Computed values

B-Nb2O5 in C2/c, Sc on Nb's site, in the growth that favours it most, with chemical potentials relative to the elements of -8.41 eV for Sc and -7.36 eV for Nb by r2SCAN with HSE06 band edges (remark: not checked against measurements) -> charge-state 0 formation energy (E$_F$ at the VB maximum) 3.83 eV, charge-state -2 formation energy (E$_F$ at the VB maximum) 6.04 eV, formation energy with the Fermi level at midgap 1.98 eV
beta-Si$_3$N$_4$, carbon-on-nitrogen substitution neighboring an aluminum-on-silicon substitution (CN–AlSi), charge +1, spin 1/2, on the N site with 3 Si at a mean 1.73 Å, about C1 symmetry, nucleus: Al with 3 N at 1.78 to 1.79 Å and 1 C at 2.26 Å, part of the defect, 2.26 Å from the atom with the most spin by DD-PBE0 on HSE06 geometries (remark: the isotropic part lacks core polarization) -> isotropic component of the aluminum-27 hyperfine interaction 9.07 MHz, b(²⁷Al) = (A$_∥$ − A$_{iso}$)/2 10.0 MHz
amorphous SiO$_2$ with 4.1 OH groups/nm², C atom (in C2H6HfO2; bonded to 3 H and O; 3.2 Å above the adsorbate-free surface's top heavy atom) of the adsorbed product of the step O-H* + O-Hf(OMe)3* → (O)2Hf(OMe)2* + MeOH (earlier: Hf(OMe)4 monomer binds at O-H and loses OMe as MeOH), surface concentration Γ = 0.69 nm⁻² by HSE06 ΔSCF on r2SCAN+rVV10 geometries (remark: not checked against measurements; one small patch, and a learned potential made the glass; the surface is metastable, as it has a lower form; the product may have lower forms) -> C 1s core-electron binding energy shift (ΔCEBE) from C bonded to 3 H and O in an isolated Hf(OMe)4 molecule 0.35 eV
Cu$_2$O(100) surface bearing 5.6 bridging OH groups per nm², representing the native oxide of copper, reaction O-H* + HfCp2Cl2 → O-Hf(C5H5)Cl2* + CpH (HfCp2Cl2 = dichlorobis(cyclopentadienyl)hafnium), lateral cell area: 1.43 nm² by r2SCAN+rVV10 -> newly formed Hf-O bond length in the product 1.90 Å
shorted SrRuO$_3$(001)/BaTiO$_3$(001)/SrRuO$_3$(001) MFM stack (tetragonal P4mm ferroelectric, SrO electrode termination), 25 cation planes thick, ending in TiO2, cubic perovskite SrRuO3 strained to fit the film, abrupt single-domain model, planes counted from the interface that the polarization points away from by r2SCAN+rVV10 (remark: not checked against measurements) -> DOS at the Fermi level in cation layer 25 0.072 per eV per cation
bare m-HfO$_2$(001) surface, ordered monolayer of the amine C8H19N (R-NH2 → RNH2*, R = octyl), areal density 2.53 nm⁻², 2-molecule supercell by r2SCAN+rVV10 on rev-vdW-DF2 geometries (remark: this kind of calculation missed its lab check; such changes were mostly too negative; includes a rearrangement of the surface) -> change in work function after coating, taken as the vacuum-level step with band bending neglected -1.82 eV
non-crystalline InGaZnO$_4$, O atom (bonded to 1 In, 1 Ga and 1 Zn at 1.80 to 2.21 Å), pristine, quenched model 3 by DFT-r2SCAN (remark: such values missed their lab check; a learned potential made the glass) -> oxygen-17 quadrupolar coupling C_Q -5.57 MHz, electric field gradient asymmetry parameter 0.83
one F atom replacing one O atom in amorphous In-Zn oxide (In:Zn atomic ratio 2:1), on O site, pre-defect bond distances to Zn/In/In = 1.90/2.05/2.08 Å by DFT-r2SCAN (remark: a learned potential made the glass; not checked against measurements; one site in one model; the ion has left its site, so it's more like an interstitial near a neutral vacancy; in a larger cell the conduction band may take its electrons; includes a lasting rearrangement of the glass) -> transition level (+1/-1) below E$_c$ -1.11 eV
C54 TiSi$_2$ in Fddd, vacancy-assisted diffusion of substitutional tantalum on titanium sites, path: the lowest for long-range travel by DFT-PBEsol (remark: a rival form or path lies close; not checked against measurements) -> lowest principal component of the activation elastic dipole tensor, transition state minus the orientation average of the ground state (positive if the crystal expands) -0.2 eV, second-largest eigenvalue of the migration dipole tensor P$_{sad}$ − ⟨P$_{gs}$⟩, ground state averaged over its orientations, positive sign for dilation 9.4 eV, max. principal value of the migration dipole tensor, transition state minus orientational average of the ground state (> 0 for expansion) 16.9 eV
amorphous In-Ga-Zn oxide (In:Ga:Zn = 1:1:2), O atom (neighbours Ga at 1.86 Å (which has 4 O), Zn at 1.97 Å (4 O), In at 2.04 Å (5 O); 3.13 Å from the defect) at an O vacancy (charge 0; the missing O was bonded to 1 In and 2 Ga; nearest metals Ga at 1.5 Å, Ga at 1.6 Å, In at 2.3 Å, Zn at 3.1 Å and Ga at 3.4 Å) by DFT-r2SCAN (remark: such values missed their lab check; a learned potential made the glass) -> oxygen-17 quadrupolar coupling C_Q 5.65 MHz, electric field gradient asymmetry parameter 0.41
CCO(ads) → C2(ads) + O(ads) on the W(110) surface by harmonic transition-state theory on optB88-vdW//rev-vdW-DF2 (remark: the same calculation in rev-vdW-DF2 missed its lab check on barriers) -> log10(k$_f$/s⁻¹) at 200 °C 6.7, log10(k$_f$/s⁻¹) at 300 °C 7.8, log10(k$_f$/s⁻¹) at 400 °C 8.5, common logarithm of the rate constant of the back reaction in s⁻¹ per site, at 300 °C and unit coverages -12.1
PtSi in Pnma, freestanding 0.56-nm-thick (100)-oriented thin film, 8 atomic layers thick, terminated on each side by Si 0.96 Å above the next Pt plane before relaxation, current in the [010] direction at 300 K by PBEsol + non-self-consistent spin-orbit coupling on rescaled r2SCAN geometries (remark: not checked against measurements) -> ballistic conductance normalised to width 5.06 G₀/nm, ballistic conductance per unit area 0.702 ×10¹⁵ S/m², ballistic conductance per unit area relative to bulk 1.73, σ/σ$_{bulk}$ in the constant relaxation time approximation with τ = τ$_{bulk}$ 1.37
bare Mo(110) surface, band of the antisymmetric C-H stretch of CH3 bonded to C (2 modes per cell) at the reacting site after the step EtSH → SEt* + H* (EtSH dissociates at a bond to H), lateral cell size 1.1 nm² by rev-vdW-DF2 (remark: such values missed their lab check in r2SCAN+rVV10; the product may have lower forms) -> harmonic vibrational frequency (intensity-weighted average) 3006 cm-1
bare (010)-oriented β-Ga$_2$O$_3$ surface, surface O atom (bonded to 4 Ga; 1.7 Å below the surface's top heavy atom; one of 4 alike) by r2SCAN on r2SCAN+rVV10 geometries (remark: the surface is metastable, as it has a lower form) -> O Bader charge (ground state) -1.30 e, atoms-in-molecules (AIM) charge on O with the core vacancy present and its charge counted -0.81 e
conversion of adsorbed CH$_3$C(CH)CHC(CH$_3$)CH$_2$O and adsorbed oxygen into adsorbed CH$_3$C(C)CHC(CH$_3$)CH$_2$O and adsorbed OH on Ru(10$\bar{1}$1) by r2SCAN+rVV10//rev-vdW-DF2 (remark: not checked against measurements) -> ΔE$_{rxn}$ (species adsorbed separately) 0.04 eV
neutral Te atom interacting with a neutral I atom in vacuum, lowest-energy electronic solution found, vs. two non-interacting atoms by scalar-relativistic Hartree-Fock (remark: not checked against measurements) -> E$_{int}$ at R = 0.8 Å 807.4 eV, E$_{int}$ at R = 0.9 Å 516.8 eV, E$_{int}$ at R = 1 Å 333.1 eV, E$_{int}$ at R = 1.1 Å 219.3 eV, E$_{int}$ at R = 1.2 Å 148.2 eV, E$_{int}$ at R = 1.3 Å 102.2 eV
amorphous In-Ga-Zn oxide (In:Ga:Zn = 3:1:2), Zn atom (bonded to 4 O; 2.43 Å from the defect) at interstitial H (charge -1; as H on metal; nearest metals In at 1.7 Å, Zn at 2.4 Å, Zn at 2.4 Å, Zn at 2.5 Å and In at 2.8 Å) by DFT-r2SCAN (remark: such values missed their lab check; a learned potential made the glass; usually not the lowest form at this charge) -> C_Q (e²qQ/h) of ⁶⁷Zn 26.4 MHz, electric field gradient asymmetry parameter 0.11
EtCpH adsorbed on Si-terminated NiSi2(111), EtCpH: 1-ethylcyclopentadiene by RPBE//rev-vdW-DF2 (remark: the same calculation in rev-vdW-DF2 missed its lab check) -> adsorption energy (negative values indicate binding) -0.21 eV, formation energy relative to CH$_4$(g) and H$_2$(g) 7.74 eV
amorphous Si$_2$N$_2$O functionalized with NH$_2$ at 1.7/nm², OH at 3.4/nm² and NH at 3.4/nm², reaction O-H* + MoOCl4 → O-MoOCl3* + HCl, 1.18 nm² surface unit cell, gas-phase pressure of 10 Pa by transition-state theory on HSE06-D3(BJ)//r2SCAN+rVV10 (remark: r2SCAN+rVV10 missed its lab check on sticking probabilities; its edge-sharing tetrahedra may be unusually reactive; one patch of a glass that a learned potential made; the adsorbed by-product has given its proton to another atom; the slab has a lower form) -> log10(net TOF / s⁻¹) at 150 °C, without competing reactions 4.2, log10(net TOF / s⁻¹) at 250 °C, without competing reactions 4.2, log10(net TOF / s⁻¹) at 350 °C, without competing reactions 4.0, log10(net TOF / s⁻¹) at 450 °C, without competing reactions 3.6
Y-substituted wurtzite GaN (25% cation-site substitution), fully relaxed, single Ga$_{36}$Y$_{12}$N$_{48}$ SQS by DFT-PBEsol (remark: the same calculation in HSE06 missed its lab check) -> calculated energy gap (counting any defect levels) 1.82 eV
SiCl3N(CH3)2 adsorbed on Si-terminated TiSi(210) (axes b < c < a) by optB88-vdW//rev-vdW-DF2 (remark: the same calculation in rev-vdW-DF2 missed its lab check) -> adsorption energy (negative values indicate binding) -1.00 eV, formation energy referenced to gas-phase CH$_4$, NH$_3$, SiH$_4$, HCl and H$_2$ -2.22 eV
P at the Σ9 (221)[1-10] symmetric tilt grain boundary in fcc Ir, most stable site, one solute atom per 0.89 nm² by DFT-r2SCAN -> shortest P-Ir distance from the solute 2.20 Å, net Bader charge of the P solute 0.34 e, V$_{Voronoi}$ of the P solute 11.7 Å3
reaction of adsorbed TaCl with adsorbed H to give adsorbed Ta and adsorbed HCl on the Al-terminated (110) surface of Al$_3$Ta by r2SCAN+rVV10//rev-vdW-DF2 (remark: the same calculation in rev-vdW-DF2 missed its lab check; a lower minimum lies just before the saddle; the top lies below the separated reactants or products) -> reaction barrier referenced to the separately adsorbed reactants 2.33 eV
Cu, iron at a substitutional site (FeCu) by DFT-PBEsol (remark: this method missed its lab check) -> diagonal component of the isotropic elastic dipole tensor, P$_{11}$ = P$_{22}$ = P$_{33}$ (positive for lattice expansion) 0.5 eV